Relaxed structures from a DFT study of the step BH3(g) → BH2* + H* (at two neighbouring top atoms (bare Si and bare Si)) on otherwise H-covered Si(111)

They can include metastable forms, forms that only their symmetry keeps from distorting, and reference structures, such as a clean host or a free molecule. Many lattices were held, and may come from another functional. Learned potentials proposed many of the starting structures, and made any amorphous part.

A slab (1 B, 19 H and 72 Si atoms), relaxed in r2SCAN+rVV10 with the first 27 atoms held:
92
Lattice="11.5311 0 0 -5.7655 9.9862 0 0 0 24" pbc="T T F"
H 0 0 4.75
H 3.844 0 4.75
H 7.687 0 4.75
H -1.922 3.329 4.75
H 1.922 3.329 4.75
H 5.765 3.329 4.75
H -3.844 6.657 4.75
H 0 6.657 4.75
H 3.844 6.657 4.75
Si 0 0 6.24
Si 3.844 0 6.24
Si 7.687 0 6.24
Si -1.922 3.329 6.24
Si 1.922 3.329 6.24
Si 5.765 3.329 6.24
Si -3.844 6.657 6.24
Si 0 6.657 6.24
Si 3.844 6.657 6.24
Si 0 2.219 7.025
Si 3.844 2.219 7.025
Si 7.687 2.219 7.025
Si -1.922 5.548 7.025
Si 1.922 5.548 7.025
Si 5.766 5.548 7.025
Si -3.844 8.877 7.025
Si 0 8.877 7.025
Si 3.844 8.877 7.025
Si 0.001 2.219 9.373
Si 3.844 2.219 9.372
Si 7.688 2.219 9.372
Si -1.921 5.548 9.373
Si 1.922 5.548 9.372
Si 5.764 5.547 9.372
Si -3.843 8.877 9.373
Si 0.001 8.877 9.372
Si 3.844 8.877 9.372
Si 1.923 1.11 10.157
Si 5.767 1.109 10.156
Si 9.611 1.11 10.156
Si 0.002 4.438 10.157
Si 3.842 4.437 10.157
Si 7.688 4.439 10.153
Si -1.92 7.767 10.157
Si 1.923 7.767 10.156
Si 5.767 7.766 10.153
Si 1.923 1.107 12.508
Si 5.768 1.109 12.506
Si 9.612 1.11 12.507
Si 0 4.439 12.509
Si 3.843 4.436 12.51
Si 7.688 4.439 12.502
Si -1.919 7.767 12.508
Si 1.923 7.767 12.507
Si 5.768 7.765 12.502
Si 3.847 0 13.294
Si 7.691 0 13.291
Si -1.923 3.33 13.288
Si 1.919 3.325 13.297
Si 5.768 3.329 13.288
Si -3.841 6.657 13.288
Si 0.003 6.658 13.293
Si 3.846 6.657 13.288
Si -5.763 9.982 13.288
Si 3.851 0 15.645
Si 7.697 0.003 15.641
Si -1.917 3.339 15.636
Si 5.77 3.33 15.636
Si -3.839 6.658 15.637
Si 0.005 6.661 15.645
Si 3.849 6.657 15.636
Si -5.751 9.982 15.635
Si 1.92 3.326 15.655
Si -0.028 2.201 16.428
Si 3.852 2.22 16.405
Si 7.695 2.224 16.396
Si 5.771 5.548 16.398
Si -1.917 5.554 16.405
Si 1.928 5.551 16.405
Si -3.834 8.874 16.405
Si 0.011 8.88 16.404
Si 3.855 8.877 16.395
H 3.875 2.22 17.899
H 7.699 2.225 17.892
H 5.77 5.547 17.893
H -1.926 5.557 17.899
H 1.94 5.57 17.899
H -3.836 8.864 17.899
H 0.011 8.879 17.899
H 3.858 8.88 17.891
B 0.462 2.48 18.321
H 1.178 1.705 18.88
H 0.15 3.486 18.885

A slab (1 B, 19 H and 72 Si atoms), relaxed in rev-vdW-DF2 with the first 27 atoms held:
92
Lattice="11.5311 0 0 -5.7655 9.9862 0 0 0 24" pbc="T T F"
H 0 0 4.75
H 3.844 0 4.75
H 7.687 0 4.75
H -1.922 3.329 4.75
H 1.922 3.329 4.75
H 5.765 3.329 4.75
H -3.844 6.657 4.75
H 0 6.657 4.75
H 3.844 6.657 4.75
Si 0 0 6.24
Si 3.844 0 6.24
Si 7.687 0 6.24
Si -1.922 3.329 6.24
Si 1.922 3.329 6.24
Si 5.765 3.329 6.24
Si -3.844 6.657 6.24
Si 0 6.657 6.24
Si 3.844 6.657 6.24
Si 0 2.219 7.025
Si 3.844 2.219 7.025
Si 7.687 2.219 7.025
Si -1.922 5.548 7.025
Si 1.922 5.548 7.025
Si 5.766 5.548 7.025
Si -3.844 8.877 7.025
Si 0 8.877 7.025
Si 3.844 8.877 7.025
Si 0.001 2.219 9.383
Si 3.845 2.218 9.382
Si 7.689 2.219 9.382
Si -1.921 5.548 9.383
Si 1.922 5.548 9.382
Si 5.764 5.546 9.382
Si -3.843 8.877 9.383
Si 0.001 8.877 9.382
Si 3.844 8.877 9.382
Si 1.924 1.11 10.178
Si 5.767 1.109 10.177
Si 9.611 1.109 10.177
Si 0.002 4.438 10.178
Si 3.842 4.436 10.179
Si 7.688 4.439 10.173
Si -1.92 7.767 10.178
Si 1.923 7.767 10.177
Si 5.767 7.765 10.173
Si 1.924 1.106 12.539
Si 5.769 1.108 12.538
Si 9.613 1.109 12.538
Si 0.001 4.439 12.54
Si 3.842 4.436 12.542
Si 7.689 4.439 12.532
Si -1.918 7.767 12.539
Si 1.924 7.767 12.538
Si 5.768 7.763 12.532
Si 3.848 0 13.336
Si 7.692 0 13.332
Si -1.923 3.33 13.328
Si 1.919 3.324 13.339
Si 5.769 3.328 13.328
Si -3.84 6.656 13.329
Si 0.004 6.657 13.336
Si 3.847 6.657 13.329
Si -5.762 9.979 13.327
Si 3.853 0 15.696
Si 7.699 0.003 15.691
Si -1.915 3.34 15.684
Si 1.92 3.325 15.707
Si 5.771 3.33 15.686
Si -3.838 6.657 15.687
Si 0.006 6.661 15.697
Si 3.85 6.657 15.686
Si -5.748 9.981 15.683
Si -0.03 2.198 16.491
Si 3.854 2.219 16.465
Si 7.697 2.225 16.456
Si 5.771 5.548 16.458
Si -1.917 5.553 16.466
Si 1.93 5.551 16.466
Si -3.832 8.873 16.466
Si 0.013 8.88 16.465
Si 3.858 8.877 16.455
H 3.878 2.22 17.973
H 7.703 2.226 17.966
H 5.77 5.547 17.967
H -1.926 5.555 17.974
H 1.942 5.571 17.973
H -3.836 8.864 17.973
H 0.013 8.88 17.974
H 3.862 8.881 17.965
B 0.462 2.479 18.388
H 1.184 1.699 18.949
H 0.146 3.492 18.953

A slab (1 B, 19 H and 72 Si atoms), relaxed in PBEsol with the first 27 atoms held:
92
Lattice="11.5311 0 0 -5.7655 9.9862 0 0 0 24" pbc="T T F"
H 0 0 4.75
H 3.844 0 4.75
H 7.687 0 4.75
H -1.922 3.329 4.75
H 1.922 3.329 4.75
H 5.765 3.329 4.75
H -3.844 6.657 4.75
H 0 6.657 4.75
H 3.844 6.657 4.75
Si 0 0 6.24
Si 3.844 0 6.24
Si 7.687 0 6.24
Si -1.922 3.329 6.24
Si 1.922 3.329 6.24
Si 5.765 3.329 6.24
Si -3.844 6.657 6.24
Si 0 6.657 6.24
Si 3.844 6.657 6.24
Si 0 2.219 7.025
Si 3.844 2.219 7.025
Si 7.687 2.219 7.025
Si -1.922 5.548 7.025
Si 1.922 5.548 7.025
Si 5.766 5.548 7.025
Si -3.844 8.877 7.025
Si 0 8.877 7.025
Si 3.844 8.877 7.025
Si 0 2.218 9.374
Si 3.841 2.216 9.373
Si 7.686 2.218 9.371
Si -1.917 5.547 9.376
Si 1.919 5.546 9.373
Si 5.754 5.54 9.373
Si -3.843 8.879 9.375
Si -0.001 8.876 9.371
Si 3.843 8.875 9.371
Si 7.685 4.441 10.143
Si 5.767 7.76 10.143
Si 1.922 1.114 10.169
Si 5.765 1.107 10.156
Si 9.608 1.108 10.153
Si 0.006 4.433 10.17
Si 3.83 4.428 10.173
Si -1.921 7.767 10.158
Si 1.921 7.765 10.155
Si 1.92 1.11 12.528
Si 5.765 1.108 12.507
Si 9.606 1.106 12.504
Si 0.003 4.432 12.529
Si 3.818 4.421 12.535
Si 7.68 4.445 12.488
Si -1.918 7.768 12.51
Si 1.921 7.765 12.506
Si 5.769 7.753 12.488
Si 5.767 3.331 13.278
Si 9.594 3.331 13.27
Si -3.839 6.657 13.29
Si 0.002 6.656 13.3
Si 3.847 6.652 13.277
Si -1.919 9.985 13.301
Si 1.921 9.983 13.292
Si 5.762 9.967 13.268
Si 1.901 3.312 13.38
Si 7.701 0.004 15.641
Si 5.782 3.337 15.62
Si -1.937 3.357 15.61
Si -3.83 6.663 15.641
Si 3.86 6.661 15.619
Si 5.783 9.954 15.607
Si 3.859 0.007 15.652
Si 0.015 6.664 15.651
Si 1.923 3.326 15.775
Si -0.125 2.143 16.416
Si 3.894 2.22 16.43
Si 7.695 2.227 16.392
Si -1.908 5.558 16.411
Si 1.948 5.583 16.427
Si 5.777 5.552 16.393
Si -3.826 8.88 16.411
Si 0.016 8.882 16.41
Si 3.857 8.872 16.39
H 4.021 2.197 17.929
H 7.704 2.238 17.9
H -1.922 5.54 17.918
H 5.765 5.545 17.901
H 1.99 5.703 17.927
H -3.85 8.874 17.918
H 0.018 8.882 17.919
H 3.872 8.874 17.898
B 0.859 2.687 17.977
H 1.692 1.95 18.443
H 0.67 3.778 18.456
